PBE+U gives orthorhombic GeTi2O6 (C222, orthorhombic) (remark: doubtful) a harmonic average of the effective mass of holes over crystal directions of 2.362 m_0.
PBE predicts that Mg4HfSnSi2N8 (P1) (remark: doubtful) has a harmonic average of the effective mass of holes over crystal directions of 2.534 m_0.
GLLB-SC gives orthorhombic Ga2AlAs3 (Imm2, orthorhombic) (-0.8% uniaxial strain along [010]) a harmonic average of the effective mass of holes over crystal directions of 0.153 m_0.
r²SCAN gives Mg5ZnO6 (Cmmm) (at 2.5 GPa) a harmonic average of the effective mass of holes over crystal directions of 0.834 m_0.
AM05 gives TaRuCN (R3m) (remark: doubtful: the gap is so narrow that the bands may be inverted) a harmonic average of the effective mass of holes over crystal directions of 0.071 m_0.
PBE+D3(BJ) predicts that rhombohedral Ga2PBr (R3m, rhombohedral) has a harmonic average of the effective mass of holes over crystal directions of 0.571 m_0, a polycrystalline shear modulus in the Voigt-Reuss-Hill approximation of 13.44 GPa, a Young's modulus (Voigt–Reuss–Hill average) of 34.48 GPa, an elastic stiffness c11 of 76.88 GPa and an elastic stiffness c12 of 24.29 GPa.
AM05 gives cubic RbLiTa2O6 (Fm-3m, cubic) (at 2.5 GPa) (remark: doubtful) a harmonic average of the effective mass of holes over crystal directions of 1.463 m_0.
PBEsol gives rhombohedral Mg2SSe (R3m, rhombohedral) (remark: doubtful) a harmonic average of the effective mass of holes over crystal directions of 0.564 m_0.
LAK gives monoclinic AlGaSbAs (Cm, monoclinic) a harmonic average of the effective mass of holes over crystal directions of 0.174 m_0.
r²SCAN gives rhombohedral Bi2Sb2S3Se3 (R3m, rhombohedral) (at 1 GPa) a harmonic average of the effective mass of holes over crystal directions of 0.232 m_0.
r²SCAN gives monoclinic SnGeSi2O8 (Pm, monoclinic) (+0.8% uniaxial strain along [001]) a harmonic average of the effective mass of holes over crystal directions of 1.418 m_0, an energy relative to the unstrained structure of 0.390 meV atom⁻¹ and a uniaxial stress (+ tensile, − compressive) of 1.972 GPa.
LDA+U gives tetragonal Pb2ZrTiO6 (P4/mcc, tetragonal) a harmonic average of the effective mass of holes over crystal directions of 0.480 m_0.
PBEsol gives monoclinic In3Al2GaP3As3 (Cm, monoclinic) (-3% uniaxial strain along [001], other dimensions held) a harmonic average of the effective mass of holes over crystal directions of 0.242 m_0, an energy relative to the unstrained structure of 8.764 meV atom⁻¹ and a uniaxial stress (+ tensile, − compressive) of -3.891 GPa.
r²SCAN predicts that Sn3SiO8 (R-3) has a harmonic average of the effective mass of holes over crystal directions of 2.891 m_0.
PBE gives tetragonal Mg6S3Se2Te (P4/mmm, tetragonal) a harmonic average of the effective mass of holes over crystal directions of 0.488 m_0.
PBE predicts that ScGa2AlO6 (R3) (+2.4% uniaxial strain along [0001]) has a harmonic average of the effective mass of holes over crystal directions of 2.236 m_0.